Calculated properties

## amorphous SiO2 of low density, one H2 molecule
r2SCAN on r2SCAN+rVV10 geometries results
remark: not checked against measurements; the glass is a bond-switching model
ΔE$_{sol}$ (free gas → lowest-energy site, negative if exothermic, median over 5 cells): -0.04 eV

## amorphous carbon-doped silicon oxide (SiCOH) with a methyl/Si molar ratio of two thirds (represented by Si$_{27}$C$_{18}$O$_{45}$H$_{54}$), one CO2 molecule
PBE0-D3(BJ) on r2SCAN+rVV10 geometries results
remark: not checked against measurements; the glass is a bond-switching model
ΔE$_{sol}$ (free gas → lowest-energy site, negative if exothermic, median over 5 cells): -0.30 eV

## amorphous SiOCN (hydrogen content 11 at.%, cell composition Si$_{40}$O$_{40}$N$_{18}$C$_{10}$H$_{14}$), one Ne atom
r2SCAN on r2SCAN+rVV10 geometries results
remark: not checked against measurements; the glass is a bond-switching model
ΔE$_{sol}$ (free gas → lowest-energy site, negative if exothermic, median over 5 cells): -0.06 eV